crystal & system & theory & remark & result \\
\hline
adsorbate-free GaAs(110) & etch step (*AsH)(*Br)2GaBr → the surface without it + GaBr3(g) (GaBr3 leaving; once the site has reacted with 3 HBr), simulation cell of 1.35 nm² & rev-vdW-DF2//r2SCAN+rVV10 & not checked against measurements; no saddle was found & activation barrier 1.31 eV \\
hydroxylated rutile SnO2(110), with 4.7 terminal OH and 4.7 bridging OH per nm² & reaction OH* + H2O2 → OOH* + H2O (surface group's replacement), 1.29 nm² cell & RPBE//r2SCAN+rVV10 & not checked against measurements; a lower path may exist; sensitive to the slab's thickness & activation barrier (from the adsorbed state) 1.30 eV; transition-state energy (relative to the separated reactants) 1.17 eV; reverse barrier (from the adsorbed products) 1.14 eV \\
Si(111) with a full layer of H, one on each top Si atom & etch step (*Si)SiF3 + F(g) → *Si• + SiF4(g) (F• breaking the last Si-Si back bond), surface area of 1.15 nm² per cell & r2SCAN+rVV10 & this method missed its lab check on barriers; no saddle was found; semilocal DFT tends to lower or remove radicals' barriers & activation barrier (from the start of the path) 0.00 eV \\
β-Si$_{3}$N$_{4}$(0001) with respective NH$_{2}$ and NH surface densities of 6.0 and 6.0 nm⁻² & reaction N-H* + Y(MeCp)3 → N-Y(MeCp)2* + MeCpH (first ligand exchange), in-plane supercell area of 1.50 nm² & HSE06-D3(BJ)//r2SCAN+rVV10 & r2SCAN+rVV10 missed its lab check on barriers & activation barrier (from the adsorbed state) 1.86 eV; transition-state energy (relative to the separated reactants) 0.71 eV; reverse barrier (from the adsorbed products) 0.86 eV; overall barrier (largest rise from any state to a later one, desorption included) 1.86 eV \\